Computed values

At the r2SCAN level, TiP-type zirconium monoarsenide (face: (0 0 1), rich: As) shows a surface formation energy of the most stable termination of the (001) facet at the upper limit of the arsenic chemical potential of 0.91 J/m2 and a work function of the energetically preferred (001) termination in the arsenic-rich limit of 5.76 eV.